Ti4AuInC2 (P-6m2), Pb substituting for In, 1 in 4; rev-vdW-DF2 (remark: doubtful: it includes the strain energy of another functional's geometry); substitution energy 0.24 eV
cubic RuMgBa2O6 (Fm-3m, no. 225), osmium at the ruthenium position, 1 out of 4; r²SCAN (remark: not the ground state; doubtful); substitution energy -1.53 eV
2H-SnS2, tantalum at the tin position, 1 out of 9; r²SCAN+D3(BJ); substitution energy -1.20 eV
monoclinic ordered In0.75Ga0.25Te0.25Se0.75 (Cm, no. 8), bromine at the tellurium position (next to 3 In), 1 out of 6; r²SCAN+D3(BJ)-ATM (remark: doubtful: it includes the strain energy of another functional's geometry); substitution energy 0.13 eV
monoclinic ordered Cs1.5Rb0.5HgSn (Pm, no. 6), potassium at the rubidium position, 1 out of 4; GGA-PBEsol; substitution energy 0.02 eV
rhombohedral ZnPd2PtSc4 (R-3m, no. 166), hafnium at the scandium position (14-fold site), 1 out of 16; MACE-MPA-0 (machine-learned potential); substitution energy 0.47 eV
rhombohedral Pt4Zr3 (R-3, no. 148), palladium at the platinum position (site 1 of 3), 1 out of 16; SCAN (remark: doubtful: it includes the strain energy of another functional's geometry); substitution energy 0.68 eV
ScInAl2N4 (C2/m), Hg substituting for Al, 1 in 8; GGA-PBEsol; substitution energy 6.87 eV
Ga3Al4PAs6 (Cm), Ge substituting for Ga (next to 2 As and 2 P), 1 in 6; DFT-LDA (remark: doubtful: it includes the strain energy of another functional's geometry); substitution energy 1.34 eV
rhombohedral Al2Fe3W2 (R3m, no. 160), ruthenium at the iron position (site 3 of 3), 1 out of 12; r²SCAN+rVV10; substitution energy -0.43 eV
tetragonal ordered In0.875Ga0.125As (I-4m2, no. 119), aluminum at the indium position (site 3 of 3), 1 out of 14; GGA-PBEsol; substitution energy -0.49 eV
LiLa2FeO6 (R-3), Mo substituting for Fe, 1 in 4; MS0 (remark: not the ground state; doubtful: it includes the strain energy of another functional's geometry); substitution energy -3.16 eV
CaPdPtGe2 (Cmme), In substituting for Ge (5-fold site), 1 in 12; GGA-PBEsol; substitution energy 0.54 eV
orthorhombic TiB (Pnma, no. 62), selenium at the boron position, 1 out of 16; r²SCAN; substitution energy 1.35 eV
hexagonal Ag2Au (P-62m, no. 189), palladium at the gold position (site 1 of 2), 1 out of 9; PET-MAD-S 1.6 (machine-learned potential); substitution energy -0.16 eV
tetragonal In2Pd9Sb (P4/mmm, no. 123), cadmium at the indium position, 1 out of 8; HSE; substitution energy 0.94 eV
α-SnS (Pnma), As substituting for S, 1 in 16; PET-MAD-S 1.6 (machine-learned potential); substitution energy 1.38 eV
A15 V3Au (Pm-3n), La substituting for V, 1 in 24; HSE; substitution energy 2.85 eV
RuAl2 (I4/mmm), Sb substituting for Ru, 1 in 9; HSE (remark: doubtful: it includes the strain energy of another functional's geometry); substitution energy 6.70 eV
Al8C3N4 (R-3m), O substituting for N (site 2 of 2), 1 in 12; GGA-PBEsol (remark: doubtful); substitution energy -0.83 eV
hexagonal CrMoWC3 (P-6, no. 174), titanium at the chromium position, 1 out of 6; GGA-PBEsol; substitution energy -0.22 eV
beta-MoB2 (R-3m), V substituting for Mo, 1 in 8; optB88-vdW (remark: doubtful: it includes the strain energy of another functional's geometry); substitution energy -0.64 eV
tetragonal Nb2HfCN2 (I4mm, no. 107), phosphorus at the carbon position, 1 out of 5; GGA-PBEsol; substitution energy 1.65 eV
monoclinic ordered Cd0.75Zn0.25Se0.5Te0.5 (Pm, no. 6), iodine at the selenium position (next to 3 Cd and 1 Zn), 1 out of 8; r²SCAN; substitution energy 1.37 eV
orthorhombic Ga4Pt3IrLa2 (C222, no. 21), silicon at the gallium position (site 3 of 3), 1 out of 12; HSE; substitution energy -0.81 eV
SrSiO3 (Pm-3m), Pt substituting for Si, 1 in 8; GGA-PBEsol; substitution energy 7.59 eV
tetragonal Al2VTi (P4/mmm, no. 123), niobium at the titanium position, 1 out of 9; r²SCAN; substitution energy 0.11 eV
monoclinic SbAsTe3 (C2/m, no. 12), lead at the antimony position, 1 out of 6; rVV10; substitution energy -0.16 eV
rhombohedral NbZr3C2N2 (R-3m, no. 166), tantalum at the niobium position, 1 out of 4; r²SCAN+SOC (remark: doubtful: it includes the strain energy of another functional's geometry); substitution energy -0.14 eV
Cd3Hg3S5Se (P1), Al substituting for Hg (site 1 of 3), 1 in 9; HSE (remark: doubtful: it includes the strain energy of another functional's geometry); substitution energy -1.51 eV
orthorhombic NbSc2LiN4 (Fmm2, no. 42), oxygen at the nitrogen position (next to 1 Li, 1 Nb and 4 Sc), 1 out of 16; rVV10 (remark: doubtful: it includes the strain energy of another functional's geometry); substitution energy -2.94 eV
orthorhombic GaIn8Ca2 (Cmmm, no. 65), germanium at the indium position (site 3 of 3), 1 out of 24; HSE; substitution energy 0.46 eV